First-principles data

crystal & case & method & remark & core-level C 1s binding-energy shift (relative to C bonded to 2 H and 2 C in gaseous BuOH, 1.52 and 1.52 Å from its heavy neighbours) [eV] \\
\hline
amorphous SiO$_2$ after drying, with 1.4 free OH/nm² and exposed, strained Si centers & C atom (bonded to 2 H and 2 C; C-C 1.52 to 1.53 Å) of intact adsorbed BuOH, 0.69 nm⁻² coverage & PBEsol ΔSCF on r²SCAN+rVV10 geometries & not checked against measurements; one small patch, and a learned potential made the glass; the surface is metastable, as it has a lower form & 0.29 \\